Within harmonic transition-state theory on RPBE//rev-vdW-DF2, the reaction Rh(CH3C(O)CHC(CH2)O)(cod)* → Rh(cod)* + CH3C(O)CHC(CH2)O* on Rh(111) (cod: 1,5-cyclooctadiene) is found to have a base-10 logarithm of the forward reaction rate constant in s⁻¹ at 200 °C of 13.0, a base-10 logarithm of the forward reaction rate constant in s⁻¹ at 300 °C of 13.1, a base-10 logarithm of the forward reaction rate constant in s⁻¹ at 400 °C of 13.1 and a log₁₀(k_−1/s⁻¹), reverse step, per site with θ = 1 for each reacting adsorbate, T = 300 °C of 7.2. Within harmonic transition-state theory on optB88-vdW//rev-vdW-DF2, the reaction SiH3CH3* → SiH2CH3* + H* on Si-terminated tetragonal MoSi2(112) (remark: the same calculation in rev-vdW-DF2 missed its lab check on barriers) is found to have a base-10 logarithm of the forward reaction rate constant in s⁻¹ at 200 °C of 7.5, a base-10 logarithm of the forward reaction rate constant in s⁻¹ at 300 °C of 8.2, a base-10 logarithm of the forward reaction rate constant in s⁻¹ at 400 °C of 8.7, a log₁₀(k_−1/s⁻¹), reverse step, per site with θ = 1 for each reacting adsorbate, T = 300 °C of -0.1 and a log10 of the reaction probability per incident gas molecule at 300 °C of -3.4. Within harmonic transition-state theory on rev-vdW-DF2, the reaction Ni(Me-amd)2* → Ni(Me-amd)* + Me-amd* on Si-terminated NiSi2(111) (Me-amd: N,N'-dimethylacetamidinate) (remark: this method missed its lab check on barriers) is found to have a base-10 logarithm of the forward reaction rate constant in s⁻¹ at 200 °C of 7.9, a base-10 logarithm of the forward reaction rate constant in s⁻¹ at 300 °C of 8.8, a base-10 logarithm of the forward reaction rate constant in s⁻¹ at 400 °C of 9.5, a log₁₀(k_−1/s⁻¹), reverse step, per site with θ = 1 for each reacting adsorbate, T = 300 °C of 0.1 and a log10 of the reaction probability per incident gas molecule at 300 °C of 0.0. Within harmonic transition-state theory on optB88-vdW//rev-vdW-DF2, AlH(CH3)2Cl(ads) → Al(CH3)2Cl(ads) + H(ads) on Al-terminated Al3Ta(110) (remark: the same calculation in rev-vdW-DF2 missed its lab check on barriers) is found to have a base-10 logarithm of the forward reaction rate constant in s⁻¹ at 200 °C of 2.5, a base-10 logarithm of the forward reaction rate constant in s⁻¹ at 300 °C of 4.2, a base-10 logarithm of the forward reaction rate constant in s⁻¹ at 400 °C of 5.3 and a log₁₀(k_−1/s⁻¹), reverse step, per site with θ = 1 for each reacting adsorbate, T = 300 °C of 6.6.